Calculated properties

(0001) face of hexagonal La2O3, initially bare, after each of 7.5 O per nm² is replaced by 2 F, reaction O(surface) + F2(g) → 2 F(surface) + 1/2 O2(g), cell area 1.20 nm² / HSE06//r²SCAN+rVV10 (remark: not checked against measurements; a rebuilt layer, which a real surface needn't reach) / ΔEr averaged over coverage from 0 to this value -6.50 eV
cubic HfN [Fm-3m, cubic], substitutional germanium on the hafnium site / RPBE on r²SCAN geometries (remark: not checked against measurements) / heat of solution of germanium (references: bulk Ge and bulk Hf) 4.76 eV
a-InGaO (In:Ga = 1:5), O atom (bonded to 3 Ga; 2.88 Å from the defect) at interstitial H (charge -1; as H on metal; nearest metals Ga at 1.7 Å, In at 1.8 Å, Ga at 2.3 Å, In at 2.8 Å and Ga at 3.6 Å) / LAK on r²SCAN geometries (remark: such values missed their lab check; a learned potential made the glass; usually not the lowest form at this charge) / ¹⁷O quadrupole coupling C_Q (eQV_zz/h) 2.93 MHz
cubic Nb [Im-3m, cubic], shear plane (110), shear direction [1-10], remaining stresses zero / r2SCAN meta-GGA / stored elastic energy under 1.4% shear deformation 0.7 meV/atom / stored elastic energy under 3.5% shear deformation 4.0 meV/atom
hydroxylated β-Ga2O3(010), with 5.8 terminal OH and 5.8 bridging OH per nm², reaction OH* + H2S → SH* + H2O (surface group's replacement), 1.37 nm² cell / transition-state theory on r²SCAN+rVV10 (remark: not checked against measurements; the barrier may be largely the molecule's release from another site; the products lie above the transition state) / log10 of the rate coefficient in s⁻¹ for crossing the barrier out of the adsorbed state at 400 °C 10.4
adsorbate-free Mo(110), surface Mo atom (bonded to H and 10 Mo; level with the adsorbate-free surface's top heavy atom; one of 4 alike) beside reacted SiH3(NEt2) (split into C4H11NSi (on Mo) and 2 × H (on Mo)), surface coverage 0.89 nm⁻² / r²SCAN+rVV10 (remark: other products may be lower) / r(Mo-H) 2.04 Å / shortest Mo–Mo bond 2.67 Å / longest Mo–Mo bond length 3.15 Å
SiBrI2 surface species on ScSi(010) with Sc and Si in the topmost layer (axis lengths c < a < b) / optB88-vdW//rev-vdW-DF2 (remark: the same calculation in rev-vdW-DF2 missed its lab check; some starts fell apart, so it may be short-lived) / E_form using HBr, SiH4, HI and H2 gases as references -5.22 eV
the reaction NH2* + O* → NH* + OH* on Al/Cu-terminated θ-CuAl2(101) / RPBE//rev-vdW-DF2 / activation barrier with respect to the separately adsorbed reactants 1.45 eV
cyclo[CCCHCHCHCH]_ad → CCHCHCHCHC_ad on the (111) surface of Pt / rev-vdW-DF2 / breaking C–C bond length in the transition state 1.89 Å / abs(ν_imag) at the TS, rigid slab 243 cm-1 / net QTAIM charge on the adsorbate in the transition state -0.20 e / change in forward activation energy on including zero-point energy -0.10 eV
a-InZnO (In:Zn = 5:1), O atom (bonded to 4 In; 3.85 Å from the defect) at interstitial H (charge +1; as a hydroxyl; nearest metals Zn at 2.5 Å, In at 2.6 Å, In at 2.7 Å, In at 2.9 Å and In at 3.1 Å) / HSE06 on r²SCAN geometries (remark: such values missed their lab check; a learned potential made the glass) / ¹⁷O quadrupole coupling C_Q (eQV_zz/h) -1.95 MHz
monoclinic ZrO2 [P21/c, monoclinic], substitutional iron on the zirconium site, spin-polarized, total moment 5 μB at charge state +1 and 4 μB at charge state 0 / HSE06 hybrid DFT (remark: the spin is unsure; such values missed their lab check) / effective phonon energy ħΩ in charge state +1, along the +1/0 configuration coordinate 32 meV / Franck–Condon relaxation energy in charge state 0 after a vertical transition from charge state +1 1.30 eV / dimensionless Huang–Rhys coupling constant S for the defect relaxing in charge state 0 from its charge +1 geometry 33 / effective phonon energy ħΩ in charge state 0, along the +1/0 configuration coordinate 34 meV / FWHM at 0 K of the luminescence from electron capture by a centre of charge +1 0.56 eV
pre-reaction complex of the gas-phase oxidative addition Ru(CH2CHCHCH2)(CO)2 + CH3OH → RuH(CH2CHCHCH2)(CH3O)(CO)2, S = 0 / ωB97X-D3(BJ) / r(O–H) of the scissile bond 0.96 Å / MBO(O–H) for the bond broken during the reaction 0.94 / distance between the Ru and O atoms that become bonded in the reaction 2.28 Å / bond order (Mayer) of the Ru–O bond formed on going from reactants to products 0.23 / distance between the Ru and H atoms that become bonded in the reaction 2.66 Å / bond order (Mayer) of the Ru–H bond formed on going from reactants to products 0.02
surface-bound atomic fluorine on palladium (111), weakest-bound F at 5.0 atoms/nm² (3/cell), most stable site, others still adsorbed / rev-vdW-DF2 / vibrational wavenumber of F in the frozen host (lowest of its three modes) 57 cm-1 / F vib. freq. (fixed host, 2nd highest of 3 modes) 107 cm-1 / ν_max(F) (highest of 3 modes, fixed host) 305 cm-1
CH2CH* → CH2* + CH* on the Mo/Si-terminated tetragonal MoSi2(110) surface / optB88-vdW//rev-vdW-DF2 (remark: not checked against measurements) / reaction energy with each species adsorbed separately -0.64 eV
amorphous InGaZnO_x (In/Ga/Zn molar ratio 3/2/1), O atom (bonded to 3 In; 2.91 Å from the defect) at an O vacancy holding one H (charge -1; as H on metal; the missing O was bonded to 2 In, 1 Ga and 1 Zn; nearest metals Ga at 1.9 Å, Zn at 2.1 Å, In at 2.2 Å, In at 2.4 Å and In at 3.6 Å) / r2SCAN meta-GGA (remark: not checked against measurements; a learned potential made the glass; it may ionize in a larger cell; metals trap two of the electrons, and in HSE06 such forms are almost never as stable as charge +1; without the cell's charged background, about 0.2 eV higher per unit of positive charge; with the core hole its sign may differ) / initial-state chemical shift of the O 1s binding energy from its mean in the defect-free film -0.42 eV / O 1s binding energy shift without final-state effects, relative to the same atom in the absence of the defect -0.30 eV
anatase TiO2 [I41/amd], Sc on Ti's site, net spin 1 μB at charge 0 and 0 μB at charge -1 / r²SCAN + one-dimensional multiphonon theory with HSE06 coupling (remark: the same atoms are lower as another defect; other routes probably dominate; such values missed their lab check badly, and real capture can be far faster) / σn(T = 300 K) for direct multiphonon capture of an electron at a defect of charge 0 8e-23 cm²
α-cristobalite SiO2(101) with 4.9 single silanols per nm², etch step (*CH2)(*O)2SiF + HF(g) + NH3(g) → (*O)2SiF2 + *CH3 + NH3(g) (HF breaking the Si-C back bond, with NH3 as the proton's relay; CH2 in place of one of the site's O neighbours), 1.63 nm² cell / transition-state theory on rev-vdW-DF2//r²SCAN+rVV10 (remark: r2SCAN+rVV10 missed its lab check on barriers) / log10 of the unimolecular rate constant in s⁻¹ at 25 °C, adsorbed state to transition state -26.5 / log10 of the unimolecular rate constant in s⁻¹ at 250 °C, adsorbed state to transition state -9.9 / log10 of the unimolecular rate constant in s⁻¹ at 600 °C, adsorbed state to transition state -1.1
Pt_S defect in a free-standing 1T-HfS2 monolayer / dielectric-dependent range-separated hybrid r²SCAN / stable charge state at midgap Fermi level 0.00 e / highest thermodynamically stable charge state 2 e / most negative thermodynamically stable charge 0.00 e
cubic Al [Fm-3m, cubic], random distribution of Ge on the Al sublattice, mean over directions with stationary atoms, 5.8 defects for every 100 sites of the host lattice / r²SCAN + Kubo-Greenwood on PBEsol geometries / ρ_res 4.2 μΩ·cm / residual electrical resistivity normalized by defect concentration 0.73 μΩ cm per % of sites
isolated slab with 6 metal-atom layers built from bulk P21/c ZrO2 in the (001) orientation, 2×1, no adsorbates, 1 La_Zr + 1 F_O / 54 Å², dopants in the outermost cation layer / r²SCAN+rVV10 (remark: not checked against measurements) / d_min(La–F) 2.62 Å / mean bond-vector change far from the dopant atoms 0.03 Å
the aqueous conversion of [Zr(C4H2O4)(OH)2(H2O)2] (octahedral, singlet, ligand bound by 2 carboxyl O) to [Zr(C4H3O4)(OH)3(H2O)3] (capped octahedral, singlet, ligand bound by 1 carboxyl O, protonated at carboxyl O), balanced by liquid water; ligand, in any protonation state: maleate / ωB97M-V/SMD//B3LYP-D4 with 12 explicit outer waters and a learned potential's vibrations (remark: not checked against measurements; unsure by about 10 kJ/mol) / standard Gibbs free energy change at 25 °C 28.0 kJ mol⁻¹
the reactant complex of the gas-phase protolysis W(OH)3F3 + H2O → W(OH)4F2 + HF, singlet / ωB97X-D3(BJ) / distance between the H and F atoms that become bonded in the reaction 3.85 Å / bond order (Mayer) of the H–F bond formed on going from reactants to products 0.00
one adsorbed Zn atom at a B-type step (triangular, {111}-like step face) on Zn(0001) / transition-state theory on RPBE with r²SCAN+rVV10's prefactor (remark: the same calculation in r2SCAN+rVV10 missed its lab check on barriers; only a scale, as the barrier is under 3 kT) / single-path rate of adatom descent at the step via the hopping mechanism at 25 °C 6.2e+11 s⁻¹ / single-path rate of adatom descent at the step via the hopping mechanism at 100 °C 6.5e+11 s⁻¹ / single-path rate of adatom descent at the step via the hopping mechanism at 250 °C 6.9e+11 s⁻¹ / single-path rate of adatom descent at the step via the hopping mechanism at 400 °C 7.2e+11 s⁻¹
Ti vacancy in a stack of amorphous Ta2O5 between TiN(001) electrodes with 5.2 more O per nm², in the interfacial atomic layer of the electrode at interface 1, 5 N and 1 O nearest neighbours, areal density 8.6×10¹³ cm⁻² / r2SCAN meta-GGA (remark: one site in one model; only its sign was checked against measurements) / ΔΦB,n (> 0 when the effective work function increases) 0.01 eV
cubic Ag [Fm-3m, cubic], freestanding (111) thin film (t = 1.19 nm), 5 atomic planes, ordered array of 6.9 O adatoms per nm² on the upper surface / r2SCAN meta-GGA (remark: not checked against measurements; magnetic here, unlike the bulk, perhaps spuriously) / adsorption energy per O atom relative to ½ O2 (negative = bound, no ZPE) -0.09 eV
aqueous reaction [Cd(H2O)7]2+ + C10H12N2O84- ⇄ [Cd(C10H12N2O8)(H2O)]2- + 6 H2O, ligand, in any protonation state: ethylenediaminetetraacetate / r²SCAN-D4/SMD//B3LYP-D4 with no outer waters (remark: the same calculation in ωB97M-V/SMD missed its lab check; the method's mean absolute error on like measurements is 10.1 log units) / log10 of the complex formation constant at 25 °C 40.6
hexagonal GaN, substitutional sodium on the gallium site, charge -1, Cs but nearly C3v symmetry, local vibrational mode: the 3rd highest of 8, mostly of atoms other than the defect's Na / RPBE at r²SCAN's lattice (remark: may lie within the host's longitudinal optical band) / ω_harm 731 cm-1
ZnEt2 adsorbed on graphite(0001), molecularly adsorbed at 0.77 per nm² / r²SCAN+rVV10 / q_ads (Bader, net) 0.00 e / ΔWF on adsorption 0.04 eV
Be atom occupying an Ta site in amorphous Ta75Si25, mean across local environments, one per site / r2SCAN meta-GGA (remark: a learned potential made the glass) / magnetic moment per Be atom 0 Bohr magnetons / first-neighbour distance of the Be atom 2.33 Å
amorphous InGaZnO_x (In/Ga/Zn molar ratio 2/3/1), O atom (bonded to 1 In, 2 Ga and 1 Zn at 1.88 to 2.27 Å), undefected host, quenched structure no. 8 / LAK on r²SCAN geometries (remark: such values missed their lab check; a learned potential made the glass) / ¹⁷O quadrupole coupling C_Q (eQV_zz/h) 3.93 MHz
pre-reactive complex for the protonolysis reaction WCl4F + HF → WCl3F2 + HCl in the gas phase, spin-1/2 state / ωB97M-V//ωB97X-D3(BJ) (remark: not checked against measurements; strong spin-orbit coupling is left out) / ΔH_298 with respect to the isolated reactants -29.4 kJ mol⁻¹
reaction Al(CH3CH(CH2)CH3)Br* → Al(CH3CH(CH2)CH3)* + Br* on Al-terminated D023-ZrAl3(110) / RPBE//rev-vdW-DF2 / Ea from the adsorbed reactant 0.11 eV